Within LDA (VWN), a slab model of the (110) surface of TaCuZn<sub>2</sub> (thickness ~8 Å, Au replacing the outermost Cu atoms) is found to have a density of states within about 0.2 eV of the Fermi energy of 0.389 states/eV per atom. Within MACE-MPA-0 (machine-learned potential), Ti2RuNi2Al5 (P4/mmm) is found to have an E<sub>form</sub> of -0.6 eV/atom. Within HSE06+D3(BJ), CoO2 (R-3m) is found to have a net magnetization of 0.3 Bohr magnetons per atom. Within PBEsol+U, a substitutional Co dopant (Co<sub>Si</sub>) in hexagonal diamond silicon (P6<sub>3</sub>/mmc) (site fraction 1/36) (remark: doubtful) is found to have a total spin magnetic moment of the cell of 1 Bohr magnetons and a largest atomic spin magnetic moment of 1.111 Bohr magnetons. Within DFT-PBEsol, Ti<sub>3</sub>Rh<sub>3</sub>Pt<sub>3</sub>Cu<sub>2</sub>Pd (P-1) is found to have an atomic volume of 14 Å3/atom. Within r²SCAN+rVV10, MnPt<sub>2</sub>Se<sub>6</sub> (C2/m) is found to have a net magnetization of 0.3 Bohr magnetons per atom. Within r²SCAN+D3(BJ), Sc<sub>2</sub>N (P6<sub>3</sub>mc) is found to have an E<sub>form</sub> of -1.5 eV/atom. Within rVV10, P replacing S (P<sub>S</sub>) (site 1 of 4) in HfZrNb<sub>2</sub>S<sub>8</sub> (C2/m) (site fraction 1/16) is found to have a density of states within about 0.4 eV of the Fermi energy of 0.378 states/eV per atom. Within DFT (LDA), the (100) surface of Sc<sub>5</sub>SeS<sub>5</sub> (C2/m) (t<sub>film</sub> = 10.9 Å) is found to have a density of states within about 0.2 eV of the Fermi energy of 0.515 states/eV per atom. SrSc<sub>2</sub>Te<sub>4</sub> (P2<sub>1</sub>/m) was studied in DFT-r2SCAN, where its lattice parameter a equals 4.274 angstrom, its lattice constant b equals 14.67 angstrom and its lattice parameter c equals 7.288 angstrom. Within DFT-PBEsol, the (110) surface of RbIn<sub>4</sub>I<sub>5</sub> (I4/m) (t<sub>film</sub> = 7.7 Å) is found to have an IP of 5.1 eV. Within DFT-HSE06, a neutral C vacancy (V<sub>C</sub>) in Mn<sub>4</sub>ZnGaC<sub>2</sub> (P-6m2) (calculated in a cell of 32 atoms) is found to have a density of states within about 0.4 eV of the Fermi energy of 0.274 states/eV per atom, a near-E<sub>F</sub> spin polarization of -13.89 %, a total spin magnetic moment of the cell of 46.98 Bohr magnetons and a largest atomic spin magnetic moment of 3.368 Bohr magnetons. Within DFT-PBEsol, a neutral Ba vacancy (9-fold site) in Ba3Ti2O6 (I4/mmm) (44-atom cell) is found to have a density of states within about 0.4 eV of the Fermi energy of 0.360 states/eV per atom. Within DFT-r2SCAN, a neutral Si vacancy (V<sub>Si</sub>) (8-fold site) in Ca<sub>2</sub>ScPt<sub>4</sub>Si<sub>3</sub> (C222) (calculated in a cell of 30 atoms) is found to have a density of states within about 0.4 eV of the Fermi energy of 0.534 states/eV per atom. Within DFT-r2SCAN, the (110) surface of V<sub>2</sub>CrCo (P4/mmm) (t<sub>film</sub> = 6.1 Å) (remark: doubtful) is found to have a surface energy σ of 2.8 J/m². The (001) surface of Y<sub>3</sub>Sc<sub>2</sub> (C2/c) (t<sub>film</sub> = 12.4 Å) was studied in DFT-r2SCAN, where its average nearest-neighbor distance ⟨d<sub>NN</sub>⟩ equals 3.239 angstrom, its extent of the slab's atomic coordinates along the surface normal equals 11.18 angstrom and its closest atom–atom distance equals 3.040 angstrom. Mg<sub>2</sub>Cd<sub>3</sub>STe<sub>4</sub> (Cm) was studied in DFT-HSE06, where its calculated maximum bandgap in the neighbourhood of the Fermi energy equals 2.014 eV and its calculated E<sub>LUMO</sub> − E<sub>HOMO</sub> equals 2.014 eV. Within r²SCAN+rVV10, the (110) surface of ScTaCo2Bi2 (Pmn21) (7.7 Å film) is found to have an IP of 3.8 eV. Within PET-OMAD-S (machine-learned potential), neutral Mg on the Zn site (Mg<sub>Zn</sub>) in MgIrZn (C2/m) (36-atom cell, chemical potentials of the pure elements) is found to have a formation enthalpy of 0.5 eV. Within DFT-r2SCAN, the (100) surface of BaMgAu<sub>2</sub>Ga (I-4m2) (t<sub>film</sub> = 4.4 Å) is found to have an average nearest-neighbor distance ⟨d<sub>NN</sub>⟩ of 2.716 angstrom, an extent of the slab's atomic coordinates along the surface normal of 3.152 angstrom and a closest atom–atom distance of 2.538 angstrom. A neutral Pd vacancy (site 2 of 5) in WPd12In3 (P4/mmm) (32-atom cell) was studied in DFT-r2SCAN, where its average outward displacement of the defect's nearest neighbors equals -0.026 angstrom and its largest displacement magnitude among host-lattice atoms equals 0.044 angstrom. Within DFT-r2SCAN, Ga4Al3P3Sb4 (Cm) is found to have a lattice parameter a of 7.179 angstrom, a lattice constant b of 4.145 angstrom and a lattice parameter c of 23.87 angstrom. The (100) surface of Pb<sub>2</sub>Sn<sub>2</sub>S<sub>3</sub>Te (P-1) (t<sub>film</sub> = 6.9 Å) was studied in DFT-HSE06 (remark: doubtful: it includes the strain energy of another functional's geometry), where its surface energy σ equals 0.5 J/m². Within r²SCAN+D3(BJ), a freestanding sheet of Zr<sub>2</sub>TaSe<sub>6</sub> (C2/m) (2 layers thick) is found to have a density of states within about 0.2 eV of the Fermi energy of 0.336 states/eV per atom.